- monoclinic Mg$_{7}$Al$_{22}$O$_{40}$ [Cm], neutral oxygen vacancy defect, Wyckoff position 2a at (0.49, 0, 0.43), O-rich limit: r²SCAN formation energy 6.5 eV
- Ti5Al2C3 [R-3m], neutral Al vacancy, Al-rich: r²SCAN formation energy 2.9 eV
- trigonal Cr$_{5}$S$_{6}$, neutral chromium vacancy defect, Wyckoff position 2a at (0, 0, 0.25), Cr-rich limit: r²SCAN formation energy 0.3 eV
- monoclinic FeNbO$_{4}$ [C2/m], neutral oxygen vacancy defect, Wyckoff position 4i (0.26, 0, 0.65), O-rich limit: r2SCAN+U formation energy 4.0 eV
- hexagonal Li2O2 [P63/mmc], neutral O vacancy, O-rich: r²SCAN formation energy 0.8 eV
- monoclinic Ba$_{2}$SrIrO$_{6}$ [C2/m], neutral iridium vacancy defect, Ir-rich: r²SCAN formation energy 8.9 eV
- Sb2Se3 [C2/m], neutral Sb vacancy, site 4i at 0.11 0 0.45, Sb-rich: r2SCAN+rVV10 formation energy 1.9 eV
- γ-Ba$_{4}$Ta$_{2}$O$_{9}$ [P6$_{3}$/m], neutral tantalum vacancy defect, Ta-rich: r²SCAN formation energy 13.9 eV